Calculated properties

Formula & Symmetry & Method & Remark & Formation energy [eV/atom] \\
\hline
ScIrCo4 & F-43m & SevenNet-l3i5 (machine-learned potential) & - & -0.23 \\
Bi$_2$GaO$_4$F & C2/m & LDA & doubtful: it includes the strain energy of another functional's geometry & -1.87 \\
Al$_3$BSb$_4$ & R3m & r2SCAN+rVV10 & - & 0.04 \\
Ga$_4$CN$_2$O & I$\bar{4}$2m & r2SCAN & - & -0.70 \\
IrPt4 & I4/m & HSE06 & - & 0.05 \\
Ta2Mo3VC3 & P3m1 & LDA & - & -0.37 \\
Ga$_2$SbN$_2$As & P3m1 & HSE06 & doubtful: it includes the strain energy of another functional's geometry & 0.30 \\
Li$_5$PTe & P4/mmm & RPA@r2SCAN & - & -0.89 \\
ordered AlP$_{0.75}$Sb$_{0.25}$ & Pmm2 & rSCAN & doubtful: it includes the strain energy of another functional's geometry & -0.61 \\
KMgP & P4/nmm & r2SCAN & - & -0.81 \\
MgYPdAg & F-43m & OFR2 & - & -0.51 \\
InGaPSb & Cc & PBEsol+D3(BJ) & doubtful: it includes the strain energy of another functional's geometry & -0.12 \\